DFT results

Compound	Space group	System	Functional	Remark	Result
Mo1 Nb1 Se2 Te2	P3m1, #156	-	GGA-PBE	-	density of states within about 0.4 eV of the Fermi energy 0.451 states/eV per atom
C2 Cr1 Mo1	P-3m1, #164	-	r2SCAN meta-GGA	-	density of states within about 0.4 eV of the Fermi energy 0.441 states/eV per atom
C1 N1 Ti1 Zr1	R3m, #160	B(N) (next to 6 Ti), 25% B doping	r2SCAN meta-GGA	-	density of states within about 0.4 eV of the Fermi energy 0.271 states/eV per atom
N6 Nb1 Ta5	Cm, #8	Ru(Ta) (site 4 of 4), 1 out of 10	GGA-PBEsol	-	density of states within about 0.4 eV of the Fermi energy 0.231 states/eV per atom
Ag1 Cu3 Ta2	P3m1, #156	-	optB88-vdW	-	density of states within about 0.4 eV of the Fermi energy 0.568 states/eV per atom
Ge3 Si3 Sn2	P3m1, #156	Al(Si) (site 3 of 3), 16.7% Al doping	GGA-PBE	-	density of states within about 0.4 eV of the Fermi energy 0.126 states/eV per atom
N1 Ti3 Zn3	Fd-3m, #227	neutral V(Zn) (6-fold site), 28-atom host supercell	AM05	-	density of states within about 0.4 eV of the Fermi energy 0.769 states/eV per atom
Ge2 La1 Pd2	I4/mmm, #139	Ga(Ge), 25% Ga doping	r2SCAN meta-GGA	-	density of states within about 0.4 eV of the Fermi energy 0.585 states/eV per atom
CaPtSi3	I4mm	Sr substituting for Ca, 1 in 5	DFT-LDA	-	density of states within about 0.4 eV of the Fermi energy 0.291 states/eV per atom
delta′-NbN	-	neutral V(N), 36-atom host supercell	GGA-PBE	-	density of states within about 0.4 eV of the Fermi energy 0.294 states/eV per atom
WMo3Pt2Ag2	Pm	-	PW91	-	density of states within about 0.4 eV of the Fermi energy 0.816 states/eV per atom
Heusler Ni2ZnGe	-	neutral V(Ge), 32-atom host supercell	DFT-LDA	-	density of states within about 0.4 eV of the Fermi energy 0.525 states/eV per atom
N4 Sc1 Ti3	R-3m, #166	-	r²SCAN+D3(BJ)-ATM	-	density of states within about 0.4 eV of the Fermi energy 0.347 states/eV per atom
Nb1 S4 Ta1	P-6m2, #187	P(S) (next to 3 Ta), 1 out of 16	PBE+D3(BJ)	doubtful	density of states within about 0.4 eV of the Fermi energy 0.645 states/eV per atom
Cr2 Ni1 O4	I4_1/amd, #141	Cu(Ni), 1 out of 4	GGA-PBEsol	-	density of states within about 0.4 eV of the Fermi energy 0.494 states/eV per atom; spin polarisation of the electronic states near the Fermi level 97.76 %; cell spin magnetic moment 17 Bohr magnetons; largest local spin magnetic moment μ_spin 2.632 Bohr magnetons
C3 Nb2 Ta1 V1	R3m, #160	neutral Vac(Nb) (3-fold site), 28-atom host supercell	r2SCAN meta-GGA	-	density of states within about 0.4 eV of the Fermi energy 0.440 states/eV per atom